Computed values

At the r²SCAN level, hexagonal Zr4InC3 (P6_3/mmc, No. 194) shows a theoretical band gap of 0.0 eV.

At the r²SCAN+U level, tetragonal iron oxyfluoride (P4_2/m, No. 84) shows a mass per unit volume of 4.61 g/cm^3 and a signed distance to the hull of all other phases (positive above) of 2 meV per atom. Measurements on FeOF (rutile, P42/mnm) find a density of 4.58 g/cm³ (X-ray density, X-ray cell).

At the HSE06 level, SrTi2O5 (Pmmn) (temperature: 300) shows a lattice thermal conductivity along the c axis at 300 K (BTE, HSE06) of 4.03 W/mK.

According to r²SCAN, CaSeO3 (P21/c) has a magnetic moment per atom of 0.0 μ_B/atom.

According to r²SCAN, monoclinic Mg2RuSi2 (C2/m, No. 12) has a line resistivity at 8 nm linewidth and 300 K (square cross-section, r2SCAN with any spin-orbit coupling correction) of 38.3 μΩ·cm, a r2SCAN Drude scattering time τ of electrons at 300 K, including any SOC correction of 12.0 fs, a phonon-limited resistivity at 77 K from the Ziman formula (r2SCAN, including any spin-orbit correction) of 3.63 μΩ·cm, an unscreened plasma frequency (r2SCAN, spin-orbit corrected where applicable) of 3.64 eV, a temperature coefficient of the phonon-limited resistivity at 300 K of 0.389 % per K and a ratio of worst-direction to best-direction resistivity in r2SCAN, after any SOC correction of 1.76.

At the HSEsol level, monoclinic ordered Mg0.5Zn0.5Te0.25Se0.75 (C2, No. 5) shows a ΔEf of -1.0 eV/atom.

According to PBEsol, with HSE06's band energies, tetragonal Cu2GaBSe4 (I-4, No. 82) has a relative contribution of acoustic phonons to the resistivity for conduction electrons, to the nearest 5 per cent of 5 %, an electron momentum relaxation time of 140 fs, an electron mobility μe along the most favorable axis, from full electron–phonon matrix elements of 1500 cm2/V·s, a magnitude of the Seebeck coefficient at an electron concentration of 10¹⁸ cm⁻³ in that model of 230 μV/K, a DOS effective mass m*d of electrons with HSE06 band energies of 0.16 mₑ and an ab-plane electron mobility μe for tetragonal, trigonal or hexagonal symmetry of 1500 cm2/V·s.

At the r²SCAN level, the (10-1) surface plane of monoclinic lithium triniobate (P2_1/c, No. 14) shows a specific surface energy of 1.0 J/m2.

According to r²SCAN, Mg2AuTaO6 (P21/m) has a ΔEf of -2.2 eV/atom.

According to HSE06, monoclinic BiSb3Se6 (P2_1/m, No. 11) has a theoretical minimum vertical gap between the valence and conduction bands of 1.08 eV and a theoretical band gap including spin-orbit coupling of 0.56 eV.

According to HSE06, rhombohedral ScAl(BO3)2 (R-3, No. 148) has a mean atomic volume of 9 Å³/atom.

At the HSE06 level, orthorhombic Ba2YInSe5 (Cmc2_1, No. 36) shows an electron complexity factor (HSE06) of 1, a me* (HSE06, lightest direction) of 0.17 mₑ, a HSE06 electron effective mass along the heaviest direction of 0.50 mₑ, a minimum vertical separation between the two lowest conduction bands near the CBM (HSE06) of 0.54 eV, an assured Nv*K* for electrons (HSE06) of 1 and an assured conduction-band density of states effective mass at the HSE06 level of 0.27 mₑ.